Compound; Case; Theory; Surface energy [J/m2]
CuAu-type BiNa; (110) face, 7.2 Å film; PBEsol; 0.46